At the DFT (PBEsol) level, Cr3N2 (R-3c) shows an electronic DOS in a window of about ±0.2 eV centered on the Fermi energy of 0.950 states/eV per atom. At the rVV10 level, the (100) surface of UIr2Si2 (P4/nmm) (8.1 Å film) (remark: not the ground state) shows an electronic DOS in a window of about ±0.2 eV centered on the Fermi energy of 1.083 states/eV per atom, a spin polarisation near the Fermi level of 43.35 % and a maximum site-projected spin moment of 1.775 μ_B. According to DFT (PBEsol), the (101̄0) facet of hexagonal Sc₂ZrAl₆ (P6/mmm) (thickness t = 13.3 Å) has an electronic DOS in a window of about ±0.2 eV centered on the Fermi energy of 0.475 states/eV per atom. At the DFT (PBEsol) level, the (110) surface of MnCo3B2 (Fmm2) (3.6 Å film) shows an electronic DOS in a window of about ±0.2 eV centered on the Fermi energy of 0.918 states/eV per atom, a spin polarisation near the Fermi level of -23.27 % and a maximum site-projected spin moment of 3.085 μ_B.